At the r2SCAN+rVV10 level, CdBi₂S₄ (R3̄m) shows a hole mass (harmonic mean over directions) of 1.411 m_e.